{"compound": "As₂Te₃(100) on YCuO₂(10-10)", "method": "r2SCAN+rVV10 with HSE06 band edges", "ΔE_v (As₂Te₃ relative to YCuO₂) [eV]": 0.904, "ΔE_c (As₂Te₃ relative to YCuO₂) [eV]": -2.36}
{"compound": "P4/nmm LaCuOS(001) on Pnma Sb2S3(101), fit 2", "method": "r2SCAN+rVV10 with HSE06 band edges", "ΔE_v (LaCuOS relative to Sb₂S₃) [eV]": 1.21, "ΔE_c (LaCuOS relative to Sb₂S₃) [eV]": 2.28}
{"compound": "hexagonal MoTe₂(0001) on Ag₂BaGeS₄(110)", "method": "r2SCAN+rVV10 with HSE06 band edges", "ΔE_v (MoTe₂ relative to Ag₂BaGeS₄) [eV]": -0.680, "ΔE_c (MoTe₂ relative to Ag₂BaGeS₄) [eV]": -1.10}
{"compound": "Si(100) on SrSb₂O₆(10-12)", "method": "r2SCAN+rVV10 with HSE06 band edges", "ΔE_v (Si relative to SrSb₂O₆) [eV]": 4.46, "ΔE_c (Si relative to SrSb₂O₆) [eV]": 0.719}
{"compound": "ZnSe(110) on PaOBr₃(001)", "method": "r2SCAN+rVV10 with HSE06 band edges", "ΔE_v (ZnSe relative to PaOBr₃) [eV]": 1.75, "ΔE_c (ZnSe relative to PaOBr₃) [eV]": 1.28}
{"compound": "R-3 In6WO12(0001) on P3121 AlAsO4(0001)", "method": "r2SCAN+rVV10 with HSE06 band edges", "ΔE_v (In₆WO₁₂ relative to AlAsO₄) [eV]": 0.589, "ΔE_c (In₆WO₁₂ relative to AlAsO₄) [eV]": -1.92}
{"compound": "Fm-3m SrS(100) on I4/mmm Ba3In2O6(001), fit 2", "method": "r2SCAN+rVV10 with HSE06 band edges", "ΔE_v (SrS relative to Ba₃In₂O₆) [eV]": 0.805, "ΔE_c (SrS relative to Ba₃In₂O₆) [eV]": 2.11}
{"compound": "tetragonal ZrO₂(100) on InPO₄(011)", "method": "r2SCAN+rVV10 with HSE06 band edges", "ΔE_v (ZrO₂ relative to InPO₄) [eV]": 0.495, "ΔE_c (ZrO₂ relative to InPO₄) [eV]": 1.66}
{"compound": "Cmc21 Si2N2O(010) on P-4m2 HgCdTe2(001) [zincblende (100)]", "method": "r2SCAN+rVV10 with HSE06 band edges", "ΔE_v (Si₂N₂O relative to HgCdTe₂) [eV]": -1.51, "ΔE_c (Si₂N₂O relative to HgCdTe₂) [eV]": 4.71}
{"compound": "SnO₂(100) on CdTe(110)", "method": "r2SCAN+rVV10 with HSE06 band edges", "ΔE_v (SnO₂ relative to CdTe) [eV]": -2.52, "ΔE_c (SnO₂ relative to CdTe) [eV]": -0.958}
{"compound": "Ta₂O₅(110) on NaCl(110), fit 3", "method": "r2SCAN+rVV10 with HSE06 band edges", "ΔE_v (Ta₂O₅ relative to NaCl) [eV]": 0.362, "ΔE_c (Ta₂O₅ relative to NaCl) [eV]": -1.64}
{"compound": "WS₂(0001) on Ba₂BiSbO₆(0001)", "method": "r2SCAN+rVV10 with HSE06 band edges", "ΔE_v (WS₂ relative to Ba₂BiSbO₆) [eV]": -0.624, "ΔE_c (WS₂ relative to Ba₂BiSbO₆) [eV]": -1.82}
{"compound": "rhombohedral InSe(0001) on MgAl₂Se₄(0001)", "method": "r2SCAN+rVV10 with HSE06 band edges", "ΔE_v (InSe relative to MgAl₂Se₄) [eV]": -0.200, "ΔE_c (InSe relative to MgAl₂Se₄) [eV]": -1.03}
{"compound": "TbVO₄(110) on Cu₂O(111)", "method": "r2SCAN+rVV10 with HSE06 band edges", "remark": "4f levels left out", "ΔE_v (TbVO₄ relative to Cu₂O) [eV]": -3.11, "ΔE_c (TbVO₄ relative to Cu₂O) [eV]": -0.605}
{"compound": "R-3m Ba2NF(0001) on P-3m1 Nd2O3(01-11), fit 2", "method": "r2SCAN+rVV10 with HSE06 band edges", "remark": "4f levels left out", "ΔE_v (Ba₂NF relative to Nd₂O₃) [eV]": 2.47, "ΔE_c (Ba₂NF relative to Nd₂O₃) [eV]": -0.968}
{"compound": "CsN₃(110) on Si(111), fit 2", "method": "r2SCAN+rVV10 with HSE06 band edges", "ΔE_v (CsN₃ relative to Si) [eV]": -0.127, "ΔE_c (CsN₃ relative to Si) [eV]": 4.16}
{"compound": "ThS₂(001) on HfS₂(0001)", "method": "r2SCAN+rVV10 with HSE06 band edges", "ΔE_v (ThS₂ relative to HfS₂) [eV]": 1.37, "ΔE_c (ThS₂ relative to HfS₂) [eV]": 1.17}
{"compound": "Pca21 CoAsS(100) on I41/a SrWO4(001), fit 2", "method": "r2SCAN+rVV10 with HSE06 band edges", "ΔE_v (CoAsS relative to SrWO₄) [eV]": 3.10, "ΔE_c (CoAsS relative to SrWO₄) [eV]": -1.06}
{"compound": "P-3m1 Cs2PtC2(10-10) on Fm-3m CeO2(110)", "method": "r2SCAN+rVV10 with HSE06 band edges", "ΔE_v (Cs₂PtC₂ relative to CeO₂) [eV]": 2.66, "ΔE_c (Cs₂PtC₂ relative to CeO₂) [eV]": 0.700}
{"compound": "SnF₃(100) on YNiBi(100)", "method": "r2SCAN+rVV10 with HSE06 band edges", "ΔE_v (SnF₃ relative to YNiBi) [eV]": -3.39, "ΔE_c (SnF₃ relative to YNiBi) [eV]": 0.366}
{"compound": "Fm-3m K2O(111) on Fm-3m Li2Te(111), fit 2", "method": "r2SCAN+rVV10 with HSE06 band edges", "ΔE_v (K₂O relative to Li₂Te) [eV]": 0.467, "ΔE_c (K₂O relative to Li₂Te) [eV]": 0.763}
{"compound": "In₄Sn₃O₁₂(01-1) on ZnF₂(110)", "method": "r2SCAN+rVV10 with HSE06 band edges", "ΔE_v (In₄Sn₃O₁₂ relative to ZnF₂) [eV]": 1.26, "ΔE_c (In₄Sn₃O₁₂ relative to ZnF₂) [eV]": -2.11}
{"compound": "RbDyS₂(10-14) on Cu₂O(110)", "method": "r2SCAN+rVV10 with HSE06 band edges", "remark": "4f levels left out", "ΔE_v (RbDyS₂ relative to Cu₂O) [eV]": -1.02, "ΔE_c (RbDyS₂ relative to Cu₂O) [eV]": 0.169}
{"compound": "Al₄C₃(0001) on ZnO(0001)A", "method": "r2SCAN+rVV10 with HSE06 band edges", "ΔE_v (Al₄C₃ relative to ZnO) [eV]": 1.96, "ΔE_c (Al₄C₃ relative to ZnO) [eV]": 1.58}
{"compound": "Sb₂S₃(100) on CuGaSe₂(110)", "method": "r2SCAN+rVV10 with HSE06 band edges", "ΔE_v (Sb₂S₃ relative to CuGaSe₂) [eV]": -0.933, "ΔE_c (Sb₂S₃ relative to CuGaSe₂) [eV]": -0.512}
{"compound": "GaP(110) on RbHoS₂(11-20), fit 2", "method": "r2SCAN+rVV10 with HSE06 band edges", "remark": "4f levels left out", "ΔE_v (GaP relative to RbHoS₂) [eV]": 0.863, "ΔE_c (GaP relative to RbHoS₂) [eV]": -0.0797}
{"compound": "BaBr₂(100) on Rb₂PtS₂(001)", "method": "r2SCAN+rVV10 with HSE06 band edges", "ΔE_v (BaBr₂ relative to Rb₂PtS₂) [eV]": -4.40, "ΔE_c (BaBr₂ relative to Rb₂PtS₂) [eV]": -1.62}
{"compound": "CaF₂(110) on ZnSiN₂(010)", "method": "r2SCAN+rVV10 with HSE06 band edges", "ΔE_v (CaF₂ relative to ZnSiN₂) [eV]": -3.60, "ΔE_c (CaF₂ relative to ZnSiN₂) [eV]": 1.02}
{"compound": "AgCl(100) on Sr₂TiO₄(001), fit 2", "method": "r2SCAN+rVV10 with HSE06 band edges", "ΔE_v (AgCl relative to Sr₂TiO₄) [eV]": 0.0544, "ΔE_c (AgCl relative to Sr₂TiO₄) [eV]": -1.12}
{"compound": "F-43m NbRuSb(110) on F-43m SiGe(110)", "method": "r2SCAN+rVV10 with HSE06 band edges", "ΔE_v (NbRuSb relative to SiGe) [eV]": -0.652, "ΔE_c (NbRuSb relative to SiGe) [eV]": -0.667}
{"compound": "La₂Pd₂O₅(110) on SiS₂(100)", "method": "r2SCAN+rVV10 with HSE06 band edges", "ΔE_v (La₂Pd₂O₅ relative to SiS₂) [eV]": 2.83, "ΔE_c (La₂Pd₂O₅ relative to SiS₂) [eV]": 1.82}
{"compound": "MgF₂(100) on TbNiSb(110), fit 2", "method": "r2SCAN+rVV10 with HSE06 band edges", "remark": "4f levels left out", "ΔE_v (MgF₂ relative to TbNiSb) [eV]": -7.38, "ΔE_c (MgF₂ relative to TbNiSb) [eV]": 1.80}